Compound, Symmetry, Functional, Result
beta-cadmium diphosphide, P4_32_12, DFT-r2SCAN, magnetic moment per atom 0.0 μB/atom
CuIn3S5, C222, "a calculation of effective masses (r2SCAN on HSE06+D3's structure, without spin-orbit coupling)", lowest hole effective mass in any crystal direction 1.04 m_0; splitting between the top two valence bands at the VBM 0.00 eV; minimum energy separation to the next conduction band for states near the CBM 1.32 eV; smallest energy separation to the next band among states near the valence band maximum 0.00 eV; energy of the lowest opposite-spin conduction state above the conduction band minimum 0.00 eV; abs(Ev↑ − Ev↓) 0.00 eV